At the r2SCAN+rVV10 level, wurtzite-type AlN with magnesium substituted on 16.7% and tantalum on 8.33% of the cation sites ((0001)-oriented film at -2% biaxial strain, single Al$_{36}$Mg$_8$Ta$_4$N$_{48}$ special quasirandom structure) (remark: this method missed its lab check) shows an in-plane optical dielectric constant (perpendicular to c) of 4.55 and an ε∞ (E ∥ c) of 4.81.
According to r2SCAN, wurtzite AlN alloyed with Be at 8.33% of the metal sites and O at 8.33% of the non-metal sites (unstressed, disorder represented by a single Al$_{44}$Be$_4$N$_{44}$O$_4$ quasirandom cell) (remark: the same calculation in r2SCAN+rVV10 missed its lab check) has an in-plane optical dielectric constant (perpendicular to c) of 4.06 and an ε∞ (E ∥ c) of 4.24.
According to r2SCAN, w-ZnO:Be with Be at 8.33% of cation sites ((0001)-oriented film at -1% biaxial strain, single Zn$_{44}$Be$_4$O$_{48}$ special quasirandom structure) (remark: the same calculation in r2SCAN+rVV10 missed its lab check) has an in-plane optical dielectric constant (perpendicular to c) of 4.12 and an ε∞ (E ∥ c) of 4.24.
At the LDA level, wz-GaN containing compensating V$_{cation}$ (2.08% of cation sites) and V_N (2.08% of N sites) (σ = 0, Ga$_{47}$N$_{47}$ supercell) (remark: the same calculation in r2SCAN+rVV10 missed its lab check; the gap is narrow, which makes responses unsure) shows an in-plane optical dielectric constant (perpendicular to c) of 6.15 and an ε∞ (E ∥ c) of 6.06.